Computed values

DFT-PBEsol run on ZrTiO4 [I-4m2], on the lattice of HfZrO4 finished: average nearest-neighbor distance ⟨dNN⟩ = 2.036 Å, avg. NN distance at the Ti site (6 neighbors) = 2.032 Å
DFT-PBE run on Zn₃STe₂ [Cm, monoclinic], +3% equibiaxial strain in (010), other strain components zero finished: average nearest-neighbor distance ⟨dNN⟩ = 2.530 Å, shortest bond length from Te to its first coordination sphere = 2.636 Å, distance from tellurium to the furthest atom in its first coordination sphere = 2.765 Å
PBE+D3(BJ) run on beta-gallium selenide [P6₃/mmc, hexagonal], under +3.38% shear between [11̄00] and [0001] finished: average nearest-neighbor distance ⟨dNN⟩ = 2.459 Å, shortest bond length from Se to its first coordination sphere = 2.475 Å, distance from selenium to the furthest atom in its first coordination sphere = 2.478 Å
DFT-r2SCAN run on ZrW2N3 [I4/mmm], on the lattice of ZrV2N3 finished: average nearest-neighbor distance ⟨dNN⟩ = 2.102 Å, avg. NN distance at the W site (6 neighbors) = 2.143 Å
DFT-PBEsol run on 2H-aluminum nitride, under +2.25% shear between [11̄00] and [0001] finished: average nearest-neighbor distance ⟨dNN⟩ = 1.888 Å, shortest bond length from N to its first coordination sphere = 1.887 Å, distance from nitrogen to the furthest atom in its first coordination sphere = 1.904 Å
DFT-PBE run on Co₄GeSi [P6̄m2, hexagonal], cell parameters taken from Pd₄GeSi finished: average nearest-neighbor distance ⟨dNN⟩ = 2.439 Å, average distance from the Co site to the atoms in its nearest-neighbour shell = 2.777 Å
DFT-PBE run on Hf₃Zr₃CN₅ [Cm, monoclinic], +3% strain along [100], no Poisson relaxation finished: average nearest-neighbor distance ⟨dNN⟩ = 2.291 Å, shortest bond length from N to its first coordination sphere = 2.284 Å, distance from nitrogen to the furthest atom in its first coordination sphere = 2.393 Å
DFT-PBEsol run on Cd₅Ga₃ [Pmmm, orthorhombic], cell parameters taken from In₅Ga₃ finished: average nearest-neighbor distance ⟨dNN⟩ = 3.115 Å, avg. NN distance at the Cd site (12 neighbors) = 3.197 Å
DFT-PBE run on V4CN3 [Pm-3m], on the lattice of Ti4CN3 finished: average nearest-neighbor distance ⟨dNN⟩ = 2.134 Å, avg. NN distance at the V site (6 neighbors) = 2.134 Å
DFT-PBEsol run on zinc-blende CuCl [F-43m], +2% uniaxial strain along [001], other dimensions held finished: average nearest-neighbor distance ⟨dNN⟩ = 2.308 Å, shortest bond length from Cl to its first coordination sphere = 2.308 Å, distance from chlorine to the furthest atom in its first coordination sphere = 2.308 Å
DFT-PBE run on WGePt [I4mm, tetragonal], cell parameters taken from WGeSi finished: average nearest-neighbor distance ⟨dNN⟩ = 2.664 Å, avg. NN distance at the Pt site (10 neighbors) = 2.690 Å
DFT-r2SCAN run on Nb4W3Mo [Pm], -4.5% biaxial strain in the (001) plane, other dimensions held finished: average nearest-neighbor distance ⟨dNN⟩ = 2.672 Å, shortest bond length from W to its first coordination sphere = 2.672 Å, distance from tungsten to the furthest atom in its first coordination sphere = 2.804 Å
DFT-r2SCAN run on Y₃Sc₂AlN₆ [Cm, monoclinic], +1.6% equibiaxial strain in (100), other strain components zero finished: average nearest-neighbor distance ⟨dNN⟩ = 2.236 Å, shortest bond length from Sc to its first coordination sphere = 2.192 Å, distance from scandium to the furthest atom in its first coordination sphere = 2.413 Å
DFT-PBE run on CuPt2FeO4 [C2/m], +3% biaxial strain in the (010) plane, other dimensions held finished: average nearest-neighbor distance ⟨dNN⟩ = 1.984 Å, shortest bond length from Fe to its first coordination sphere = 1.933 Å, distance from iron to the furthest atom in its first coordination sphere = 1.996 Å
DFT-PBEsol run on indium antimonide [P4/mmm, tetragonal], cell parameters taken from BiSb finished: average nearest-neighbor distance ⟨dNN⟩ = 3.140 Å, avg. NN distance at the In site (6 neighbors) = 3.152 Å
DFT-PBEsol run on In₂AsP [P4̄m2, tetragonal], +2.4% equibiaxial strain in (001), other strain components zero finished: average nearest-neighbor distance ⟨dNN⟩ = 2.618 Å, shortest bond length from In to its first coordination sphere = 2.604 Å, distance from indium to the furthest atom in its first coordination sphere = 2.660 Å
DFT-r2SCAN run on GeSi₇C₈ [Pm, monoclinic], cell parameters taken from SnSi₇C₈ finished: average nearest-neighbor distance ⟨dNN⟩ = 1.914 Å, avg. NN distance at the Ge site (4 neighbors) = 1.980 Å
DFT-PBEsol run on NiTi₂S₂Se₂ [Cm, monoclinic], -3% strain along [100], no Poisson relaxation finished: average nearest-neighbor distance ⟨dNN⟩ = 2.366 Å, shortest bond length from S to its first coordination sphere = 2.275 Å, distance from sulfur to the furthest atom in its first coordination sphere = 2.477 Å
DFT (LDA) run on Zr₂HfTiO₈ [P1, triclinic], +1% equibiaxial strain in (100), other strain components zero finished: average nearest-neighbor distance ⟨dNN⟩ = 2.008 Å, shortest bond length from Zr to its first coordination sphere = 2.042 Å, distance from zirconium to the furthest atom in its first coordination sphere = 2.237 Å
DFT (LDA) run on MnTi2O4 [I-4m2], on the lattice of MnCr2O4 finished: average nearest-neighbor distance ⟨dNN⟩ = 1.922 Å, avg. NN distance at the Ti site (6 neighbors) = 1.992 Å
DFT-r2SCAN run on InC [P6₃mc, hexagonal], cell parameters taken from InN finished: average nearest-neighbor distance ⟨dNN⟩ = 2.156 Å, avg. NN distance at the C site (4 neighbors) = 2.166 Å
DFT-PBEsol run on NbMo₃As₄ [Pm, monoclinic], +1% equibiaxial strain in (001), other strain components zero finished: average nearest-neighbor distance ⟨dNN⟩ = 2.539 Å, shortest bond length from As to its first coordination sphere = 2.509 Å, distance from arsenic to the furthest atom in its first coordination sphere = 3.031 Å
DFT-PBE run on Al₅PAs₃Sb [Imm2, orthorhombic], +2.4% equibiaxial strain in (001), other strain components zero finished: average nearest-neighbor distance ⟨dNN⟩ = 2.527 Å, shortest bond length from P to its first coordination sphere = 2.471 Å, distance from phosphorus to the furthest atom in its first coordination sphere = 2.475 Å
DFT-PBEsol run on Si₄CGe₃ [Amm2, orthorhombic], +1.6% strain along [010], no Poisson relaxation finished: average nearest-neighbor distance ⟨dNN⟩ = 2.177 Å, shortest bond length from Si to its first coordination sphere = 2.003 Å, distance from silicon to the furthest atom in its first coordination sphere = 2.318 Å
DFT-PBEsol run on CaNiGeH [P4/nmm, tetragonal], +1% equibiaxial strain in (100), other strain components zero finished: average nearest-neighbor distance ⟨dNN⟩ = 2.309 Å, shortest bond length from H to its first coordination sphere = 2.295 Å, distance from hydrogen to the furthest atom in its first coordination sphere = 2.304 Å
rev-vdW-DF2 run on Ge2BiScS5 [P3m1], on the lattice of Ge2BiGaS5 finished: average nearest-neighbor distance ⟨dNN⟩ = 2.629 Å, avg. NN distance at the Sc site (6 neighbors) = 2.613 Å
DFT-PBE run on GeSb₂S₄, 2D slab finished: average nearest-neighbor distance ⟨dNN⟩ = 2.660 Å, height difference Δz between the highest and lowest atoms = 10.14 Å, lattice parameter a = 3.865 Å, average distance from the S site to the atoms in its nearest-neighbour shell = 2.815 Å
DFT-PBE run on Mg₂Zn₅S₆Se [R3m, rhombohedral], cell parameters taken from Cd₂Zn₅S₆Se finished: average nearest-neighbor distance ⟨dNN⟩ = 2.415 Å, avg. NN distance at the Mg site (4 neighbors) = 2.494 Å
DFT-PBEsol run on TiN [Fm-3m], on the lattice of ScN finished: average nearest-neighbor distance ⟨dNN⟩ = 2.232 Å, avg. NN distance at the Ti site (6 neighbors) = 2.232 Å
DFT-PBEsol run on cadmium sulfide [P6₃mc, hexagonal], cell parameters taken from CdSe finished: average nearest-neighbor distance ⟨dNN⟩ = 2.631 Å, avg. NN distance at the S site (4 neighbors) = 2.634 Å
DFT-PBEsol run on NbSeI₂, 2D slab, under an in-plane biaxial strain of -2.4% finished: average nearest-neighbor distance ⟨dNN⟩ = 2.553 Å, height difference Δz between the highest and lowest atoms = 4.541 Å, shortest bond length from Se to its first coordination sphere = 2.293 Å, distance from selenium to the furthest atom in its first coordination sphere = 2.293 Å
DFT-PBE run on Ta [Im-3m], +1.12% shear strain between [110] and [001] finished: average nearest-neighbor distance ⟨dNN⟩ = 2.859 Å, shortest bond length from Ta to its first coordination sphere = 2.859 Å, distance from tantalum to the furthest atom in its first coordination sphere = 2.890 Å